First-principles data

Q: What does DFT-r2SCAN give for Na_{Ta} in Ta5N6 (P6_3/mcm) (the lowest of the inequivalent sites)?
A: The Bader charge of Na is 0.82 e, the magnetic moment of Na is 0 μB, the relaxation volume is 0.8 Å³, the shortest Na-N distance is 2.21 Å and the shortest Na-Ta distance is 2.85 Å.

Task: estimate the DFT-r2SCAN result for Na_{Si} in Ti3SiC2 (P6_3/mmc).
Answer: Bader charge of Na 0.69 e, magnetic moment of Na 0.1 μB, relaxation volume 7.9 Å³, shortest Na-Ti distance 2.80 Å, shortest Na-Si distance 3.02 Å and shortest Na-C distance 3.61 Å